DFT results

formula	symmetry	functional	remark	mixing energy relative to Sr2N2H and Ca2N2H in the C2/c structure [meV/atom]
triclinic Ca3SrN4H2	P1	r2SCAN+SOC	doubtful: it includes the strain energy of another functional's geometry	5.747